DFT results

crystal  symmetry  system  method  energy of the lowest unoccupied d state relative to the CBM (G0W0 on HSE06) [eV]
CuCdO2  P2_1/c  start: HSE06  spin-polarised G0W0@HSE06  1.66